When face-centered cubic platinum is calculated with DFT (PBE), the D(E) averaged from about 0.2 eV below to about 0.2 eV above E$_F$ is 1.870 states/eV per atom, the average Fermi velocity is 4.133 10⁵ m/s, the free-carrier plasma energy averaged over all directions is 8.498 eV and the orientation-averaged ρλ product is 3.584 10⁻¹⁶ Ω m². Measurements on it find a plasma energy of 6.6 eV (300 K, infrared Drude fit).

We ran WC on tetragonal WSi2 [I4/mmm] (-1% uniaxial strain along [100]) and found that its D(E) averaged from about 0.2 eV below to about 0.2 eV above E$_F$ is 0.088 states/eV per atom.

We ran DFT (PBEsol) on beta-GaNi and found that its D(E) averaged from about 0.2 eV below to about 0.2 eV above E$_F$ is 0.428 states/eV per atom, its average Fermi velocity is 7.317 10⁵ m/s, its polycrystalline shear modulus in the Voigt-Reuss-Hill approximation is 49.69 GPa, its isotropic Young's modulus in the Voigt–Reuss–Hill (VRH) scheme is 136.5 GPa, its C$_{11}$ is 205.0 GPa and its C$_{12}$ is 167.5 GPa.

We ran DFT-LDA on famatinite (Cu$_3$S$_4$Sb) (biaxial ε$_∥$ = -1%, (001) plane) and found that its D(E) averaged from about 0.2 eV below to about 0.2 eV above E$_F$ is 0.198 states/eV per atom.